With MACE-MPA-0 (machine-learned potential), we obtain for HfSiO4 (F-43m) (-2.4% uniaxial strain along [110]) a strain energy per atom of 2.470 meV/atom and a tension-positive uniaxial stress of -1.367 GPa. Calculations on double perovskite NaLa2TaO6 (+2.4% biaxial strain in (100), no Poisson relaxation) with PET-OMat-S (machine-learned potential) yield a strain energy per atom of 11.32 meV/atom and an avg. in-plane stress (+ = tension) of 4.927 GPa. Calculations on Ge2MnTe4 (R-3m) (+1.5% biaxial strain in the (0001) plane, other dimensions held) with rev-vdW-DF2 (remark: doubtful) yield a strain energy per atom of 3.076 meV/atom. Calculations on LaAg5Se4 (C2/m) ((100)-plane biaxial strain: +0.8%) with SG4 yield a strain energy per atom of 0.460 meV/atom and an avg. in-plane stress (+ = tension) of 0.418 GPa. With GGA-PBEsol, we obtain for Cu3N (Pm-3m) (-1.6% biaxial strain in the (110) plane) a strain energy per atom of 4.010 meV/atom and an avg. in-plane stress (+ = tension) of -3.052 GPa. With SevenNet-0 (machine-learned potential), we obtain for Ba2InP2 (Cmc2_1) ((001)-plane biaxial strain: +0.5%) (remark: doubtful: it relaxed to a cell whose proportions differ from the given one's by over 8%) a strain energy per atom of 0.298 meV/atom and an avg. in-plane stress (+ = tension) of 0.275 GPa. Calculations on Co5Cu3 (R-3m) (+2.25% biaxial strain in the (0001) plane, other dimensions held) with PET-OMat-S (machine-learned potential) yield a strain energy per atom of 14.18 meV/atom and an avg. in-plane stress (+ = tension) of 8.553 GPa. With MACE-MPA-0 (machine-learned potential), we obtain for Ni5Ag3In4 (P3m1) (under uniaxial strain of +4.5% in the [11-20] direction, other dimensions fixed) a strain energy per atom of 15.30 meV/atom and a tension-positive uniaxial stress of 6.379 GPa. Calculations on Tl2PdF3Br (Amm2) (+2.25% shear strain between [001] and [100]) with MS0 yield a strain energy per atom of 0.196 meV/atom and a shear component of the stress tensor of 0.116 GPa. Calculations on Sn2Sb2Te3S2 (Cm) (-4.5% biaxial strain in (100), no Poisson relaxation) with DFT-LDA yield a strain energy per atom of 49.45 meV/atom and an avg. in-plane stress (+ = tension) of -6.416 GPa. With PET-OMat-S (machine-learned potential), we obtain for MgZn2O3 (I-4m2) ((110)-plane biaxial strain: -1%) a strain energy per atom of 0.810 meV/atom and an avg. in-plane stress (+ = tension) of -1.100 GPa. Calculations on cubic Mg2Ge (+2% biaxial strain in (111), no Poisson relaxation) with SevenNet-l3i5+D3(BJ) (machine-learned potential) yield a strain energy per atom of 7.053 meV/atom and an avg. in-plane stress (+ = tension) of 2.523 GPa.